Ca4Pd4ZnCd in C2/m, No. 12
functional: r2SCAN
DOS within ~0.2 eV of E_F: 0.400 states/eV per atom

MgPbZnSnTe4 in P2/m, No. 10
functional: revTPSS
remark: doubtful: it includes the strain energy of another functional's geometry
ΔH_f: -0.41 eV/atom

LiZrNO in Pmmn
functional: OFR2
calculated minimum vertical band gap: 1.849 eV

LiSr2AgSb2 in P-6m2
functional: PBEsol
bulk elastic modulus: 43 GPa

Ga6NP2As3 in P3m1, No. 156
functional: PET-OMat-S (machine-learned potential)
Voigt–Reuss–Hill shear modulus: 38.09 GPa
isotropic Young's modulus in the Voigt–Reuss–Hill (VRH) scheme: 96.82 GPa
C11: 118.6 GPa
C12: 53.07 GPa
C13: 33.64 GPa
C33: 157.2 GPa

Al5As2Sb3 in I-4m2, No. 119
functional: PBEsol
cell volume per atom: 26.7 A^3/atom

Mg2CdZnO4 in I-42m, No. 121, ε_biax = +1.6% in the (001) plane
functional: r²SCAN+D3(BJ)
cell volume per atom: 12.7 A^3/atom

ZrMo3Ge2 in I4mm, No. 107
functional: PBEsol
ΔH_f: -0.24 eV/atom

HfPtGe in Pnma, No. 62
functional: rev-vdW-DF2
ΔH_f: -0.88 eV/atom

Ba2SrCu6Al3 in C2/m
functional: PBEsol
remark: doubtful: the k-mesh, or the interpolation on it, may be too coarse
DOS within ~0.4 eV of E_F: 0.571 states/eV per atom

WMo2O8 in P-3m1, No. 164, ε_biax = -1.5% in the (0001) plane
functional: rVV10
cell volume per atom: 15.6 A^3/atom

CsScSeTe in R3m, No. 160
functional: MVS
electron effective mass m*: 0.73 m0